Calculated properties

| crystal | symmetry | functional | formation energy per O atom by the RPA [eV] |
|---|---|---|---|
| wolframite-type scandium orthotantalate | - | derived from the RPA on formation and cohesion (on r2SCAN's orbitals) | -5.17 |
| scheelite-type strontium molybdate(VI) | - | derived from the RPA on formation and cohesion (on r2SCAN's orbitals) | -3.98 |
| NaCdVO4 | Cmcm | derived from the RPA on formation and cohesion (on r2SCAN's orbitals) | -3.67 |
| double perovskite strontium aluminum tantalate | Fm-3m | derived from the RPA on formation and cohesion (on r2SCAN's orbitals) | -5.66 |